Simulation summary

Task: estimate the r2SCAN result for Ca₂AgGa (No. 225).
Answer: ⟨V_Bader⟩(Ca) 14.9 Å3, ⟨V_Bader⟩(Ag) 33.5 Å3 and ⟨V_Bader⟩(Ga) 35.4 Å3

Task: estimate the r2SCAN result for C15 ZrW₂.
Answer: ⟨V_Bader⟩(Zr) 14.3 Å3 and ⟨V_Bader⟩(W) 20.6 Å3

Task: estimate the r2SCAN result for CaPtGa₂ (No. 63).
Answer: ⟨V_Bader⟩(Ca) 13.3 Å3, ⟨V_Bader⟩(Pt) 25.9 Å3 and ⟨V_Bader⟩(Ga) 18.5 Å3

Task: estimate the r2SCAN result for Ca₃Ta₂O₈ (No. 15).
Answer: ⟨V_Bader⟩(Ca) 12.6 Å3, ⟨V_Bader⟩(Ta) 9.4 Å3 and ⟨V_Bader⟩(O) 15.7 Å3

Task: estimate the r2SCAN+rVV10 result for Rb3Tm2BiS6 (C2/m).
Answer: ⟨V_Bader⟩(Rb) 27.0 Å3, ⟨V_Bader⟩(Tm) 14.7 Å3, ⟨V_Bader⟩(Bi) 22.0 Å3 and ⟨V_Bader⟩(S) 31.6 Å3

Q: What does r2SCAN give for Hg4SiS6 (Cc)?
A: The ⟨V_Bader⟩(Hg) is 23.6 Å3, the ⟨V_Bader⟩(Si) is 5.5 Å3 and the ⟨V_Bader⟩(S) is 27.1 Å3.

Task: estimate the r2SCAN result for Co4CuGa11 (P2/m).
Answer: ⟨V_Bader⟩(Co) 13.1 Å3, ⟨V_Bader⟩(Cu) 14.1 Å3 and ⟨V_Bader⟩(Ga) 16.0 Å3

Q: What does r2SCAN give for MgNi₅Sb (No. 123)?
A: The ⟨V_Bader⟩(Mg) is 4.8 Å3, the ⟨V_Bader⟩(Ni) is 13.7 Å3 and the ⟨V_Bader⟩(Sb) is 19.9 Å3.

Q: What does r2SCAN give for La₄O₃N₂ (No. 12)?
A: The ⟨V_Bader⟩(La) is 21.1 Å3, the ⟨V_Bader⟩(O) is 16.8 Å3 and the ⟨V_Bader⟩(N) is 19.5 Å3.

Q: What does r2SCAN+rVV10 give for C₂₁H₁₈O (No. 2)?
A: The ⟨V_Bader⟩(C) is 10.5 Å3, the ⟨V_Bader⟩(H) is 6.4 Å3 and the ⟨V_Bader⟩(O) is 18.1 Å3.

Q: What does r2SCAN+rVV10 give for C₁₀H₁₄O (No. 36)?
A: The ⟨V_Bader⟩(C) is 7.5 Å3, the ⟨V_Bader⟩(H) is 6.4 Å3 and the ⟨V_Bader⟩(O) is 19.3 Å3.

Q: What does r2SCAN give for Rb2KAsF6 (Fm-3m)?
A: The ⟨V_Bader⟩(Rb) is 28.2 Å3, the ⟨V_Bader⟩(K) is 17.4 Å3, the ⟨V_Bader⟩(As) is 10.6 Å3 and the ⟨V_Bader⟩(F) is 17.2 Å3.